We ran PBE on L12 PtFe$_{3}$ (at 6 GPa) and found that its a-axis lattice constant is 3.695 Å, its crystal density is 11.93 g/cm3, its mean nearest-neighbor separation is 2.613 Å, its shortest Fe–neighbor distance in the first coordination shell is 2.613 Å, its longest Fe–neighbour distance in the first coordination sphere is 2.613 Å and its volumetric change is -2.929 %. Experimentally, PtFe3 (Pm-3m) at ambient pressure has a = 3.72 Å.
We ran r2SCAN on Ta$_{3}$LaO$_{9}$ (C2/m) (-1% uniaxial strain parallel to [010]) (remark: doubtful) and found that its m$_{e}$* is 0.49 mₑ.